Computed values

With HSE06+D3(BJ), we obtain for Sn4Se5S3 (Pm, #6) (remark: doubtful) a harmonic average of the effective mass of holes over crystal directions of 0.556 m0. With DFT-r2SCAN, we obtain for Nb5WC3N3 (P3m1, #156) a ΔEf of -0.8 eV atom⁻¹. With DFT-PBEsol, we obtain for MgInAlSe4 (I-4, #82) an average electron effective mass of 0.19 m0. Calculations on NiPS3 (C2/m, #12) (+2% uniaxial strain along [100]) with r2SCAN+rVV10 yield a maximum distance from Ni to its first-shell neighbors of 2.471 Å and a mean transverse strain ε_trans of -0.355 %. Calculations on LaOsAl4 (Pmma, #51) (+2.4% biaxial strain in the (010) plane, other dimensions held) with BEEF-vdW yield a DOS within ~0.4 eV of EF of 0.437 states/eV per atom and an average in-plane normal stress (+ tensile, − compressive) of 4.198 GPa. Calculations on Sc3CoMn2 (P4/mmm, #123) with DFT-PBEsol yield a ΔEf of 0.0 eV atom⁻¹. Calculations on NbMn2Te6 (C2/m, #12) (on the lattice of NbTi2Te6) with r2SCAN+rVV10 yield a DOS within ~0.2 eV of EF of 0.630 states/eV per atom, a spin polarization around the Fermi energy of 5.98 % and a max. atomic spin moment ms of 3.471 μB. Calculations on Ga8As7Sb (R3) with MACE-MPA-0+D3(BJ) (machine-learned potential) yield a cell volume per atom of 22 Å^3/atom. With PET-OMat-S (machine-learned potential), we obtain for Ir8Ge (I4/mmm) a cell volume per atom of 15 Å^3/atom. With DFT-HSE06, we obtain for Co2Sb3 (R-3c) a DOS within ~0.2 eV of EF of 0.481 states/eV per atom. Calculations on Sr4CaZn (P4/mmm, #123) with DFT-r2SCAN yield a unit-cell edge length a of 4.030 Å, a c-axis lattice parameter of 16.45 Å, a density of 2.834 g/cm3 and an avg. NN distance rNN of 3.715 Å. With r2SCANh, we obtain for 1T-HfSe2 (P-3m1, #164) (remark: doubtful: it includes the strain energy of another functional's geometry) a relative total energy (Pnma phase taken as zero) of -309.8 meV atom⁻¹. With DFT (LDA), we obtain for W2Sn3Se10 (C2/m, #12) (remark: doubtful: it includes the strain energy of another functional's geometry) a ΔEf of -0.3 eV atom⁻¹. With DFT-PBEsol, we obtain for CaFeIrGe2 (F222, #22) (I-4m2 order) (remark: doubtful: it relaxed to a cell whose proportions differ from the given one's by over 8%) a DOS within ~0.4 eV of EF of 0.692 states/eV per atom, a spin polarization around the Fermi energy of -41.57 % and a max. atomic spin moment ms of 0.891 μB. Calculations on 6R-TaSe2 (+1% uniaxial strain along [11-20]) with r2SCAN+D3(BJ) yield a mean transverse strain ε_trans of -0.210 %. Calculations on Cs3Ag2I (P4/mmm, #123) (+3% uniaxial strain along [100], other dimensions held) with N12-SX yield a calculated minimum direct energy gap of 1.358 eV.